Computed values

* InAl2P2As in P63mc, no. 186, Ge_As defect, 1 in 8: HSE06 theoretical gap between filled and empty levels 0.000 eV
* ZrPdSi in Pnma, Ta substituting for Zr, 1 in 8: HSE06 theoretical gap between filled and empty levels 0.000 eV
* InGaP2 in R-3m, no. 166, In_P^0 defect (next to 1 P), 32-atom cell: HSEsol theoretical gap between filled and empty levels 0.000 eV
* Ga5P2AsSb2 in C2, no. 5, V_Ga^0 defect (site 3 of 5), 30-atom cell: r2SCAN theoretical gap between filled and empty levels 0.000 eV
* InGa6P3Sb4 in Cm, no. 8, Ga_Sb^0 defect (site 3 of 4), 42-atom cell: vdW-DF-cx theoretical gap between filled and empty levels 0.000 eV
* La3Y6In9Bi2Te16 in P1, no. 1, far pair: HSE06 theoretical gap between filled and empty levels 0.000 eV
* GeSi2 in I41/amd, neutral Ge vacancy, 30-atom cell: LDA theoretical gap between filled and empty levels 0.000 eV
* Sc2Pd in Fd-3m, Zr substituting for Sc (14-fold site), 1 in 16: GAM theoretical gap between filled and empty levels 0.000 eV